Within r2SCAN+rVV10, an antiparallel bilayer of HfS2 on H-MoTe2 sliding from AbA BaC to AbA CbA stacking (stacking sequence read from the bottom up, capital letters denote anions, lattice-matched by strain) (remark: not checked against measurements; rough, as the gap is nearly or fully closed) is found to have a peak interlayer shear stress (out of AbA CbA stacking) of 376 MPa.
Within rev-vdW-DF2, a bilayer of α-In2Se3 (fourfold side down) on α-In2Se3 (fourfold side up) sliding from AcBbA BcCaB to AcBbA CaAbC stacking (under a vertical pressure of 1 GPa, sites lettered from the bottom, anions in capitals) (remark: not checked against measurements; a layer's own planes slip at some shifts, so it may keep its form only by symmetry; sensitive to the choice of valence shells) is found to have a theoretical shear strength for interlayer slip of 492 MPa.
a parallel bilayer of GaS on H-MoTe2 sliding from AbA BccB to AbA CaaC stacking (stacking sequence read from the bottom up, capital letters denote anions, lattice-matched by strain) was studied in LDA (remark: not checked against measurements), where its peak interlayer shear stress (out of AbA BccB stacking) equals 551 MPa.
Within r2SCAN+rVV10, a bilayer of MoSSe (Se-Mo-S from the bottom) on MoSSe (S-Mo-Se from the bottom) sliding from AbA BaB to AbA CbC stacking (anion positions in capital letters, lowest atomic plane first) (remark: not checked against measurements) is found to have a peak interfacial shear stress for layers sliding out of the AbA BaB configuration of 595 MPa.
R-type 2L-BN in a sliding-induced stacking transition from Ab Bc to Ab Ca (under +4% biaxial strain, stacking listed bottom to top, anions in uppercase) was studied in r2SCAN+rVV10 (remark: not checked against measurements), where its theoretical shear strength for interlayer slip equals 306 MPa, its monolayer C11^2D equals 232.9 N/m and its monolayer C12^2D equals 25.3 N/m.
Within LDA, a bilayer of MoSSe (S-Mo-Se from the bottom) on WSe2 sliding from AbA BcB to AbA CaC stacking (stacking sequence read from the bottom up, capital letters denote anions, lattice-matched by strain) (remark: not checked against measurements) is found to have a peak interlayer shear stress (out of AbA BcB stacking) of 776 MPa.
Within r2SCAN+rVV10, a parallel bilayer of ZrS2 on GaSe sliding from AbbA BcA to AbbA CaB stacking (sites lettered from the bottom, anions in capitals, strained to a common lattice) (remark: not checked against measurements; the shear stress is rough) is found to have a peak interlayer shear stress (out of AbbA BcA stacking) of 336 MPa.
an antiparallel bilayer of PtS2 sliding from AbC AcB to AbC BaC stacking (at +4% biaxial strain, sites lettered from the bottom, anions in capitals) was studied in r2SCAN+rVV10 (remark: not checked against measurements), where its theoretical shear strength for interlayer slip equals 562 MPa, its monolayer C11^2D equals 84.1 N/m and its monolayer C12^2D equals 14.0 N/m.
a bilayer of α-In2Se3-type Ga2Se3 (fourfold side down) on α-In2Se3-type Ga2Se3 (fourfold side up) sliding from AcBbA BaAcB to AcBbA CbBaC stacking (anion positions in capital letters, lowest atomic plane first) was studied in r2SCAN+rVV10 (remark: not checked against measurements; rough, as the fitted sliding curve is poor; the shear stress is rough), where its peak interlayer shear stress (out of AcBbA CbBaC stacking) equals 303 MPa.
a bilayer of α-In2Se3-type Ga2S3 (fourfold side up) on α-In2Se3-type Ga2S3 (fourfold side down) sliding from AbBcA BaCcB to AbBcA CbAaC stacking (anion positions in capital letters, lowest atomic plane first) was studied in r2SCAN+rVV10 (remark: not checked against measurements; the shear stress is rough), where its theoretical shear strength for interlayer slip equals 319 MPa.
an antiparallel SnSe2 homobilayer switching from AbC AcB to AbC BaC stacking by interlayer sliding (under +2% biaxial strain, stacking listed bottom to top, anions in uppercase) was studied in r2SCAN+rVV10 (remark: not checked against measurements), where its theoretical shear strength for interlayer slip equals 396 MPa, its monolayer C11^2D equals 59.9 N/m and its monolayer C12^2D equals 13.6 N/m.
a parallel-aligned van der Waals bilayer of HfS2 atop GaS undergoing the AbbA BcA to AbbA CaB sliding transition (stacking sequence read from the bottom up, capital letters denote anions, lattice-matched by strain) was studied in LDA (remark: not checked against measurements), where its peak interlayer shear stress (out of AbbA BcA stacking) equals 421 MPa.
Within r2SCAN+rVV10, an antiparallel bilayer of ZrSe2 sliding from AbC AcB to AbC BaC stacking (at -4% biaxial strain, sites lettered from the bottom, anions in capitals) (remark: not checked against measurements) is found to have a theoretical shear strength for interlayer slip of 252 MPa, a monolayer C11^2D of 91.8 N/m and a monolayer C12^2D of 23.4 N/m.
Within LDA, a parallel bilayer van der Waals heterostructure of SnSe2 on ZrSe2 undergoing interlayer sliding from AbC AbC to AbC BcA (stacking sequence read from the bottom up, capital letters denote anions, lattice-matched by strain) (remark: not checked against measurements) is found to have a peak interlayer shear stress (out of AbC AbC stacking) of 526 MPa.
a bilayer of H-WSTe (Te-W-S from the bottom) on WSe2 sliding from AbA BcB to AbA CaC stacking (stacking sequence read from the bottom up, capital letters denote anions, lattice-matched by strain) was studied in LDA (remark: not checked against measurements), where its peak interfacial shear stress for layers sliding out of the AbA CaC configuration equals 620 MPa.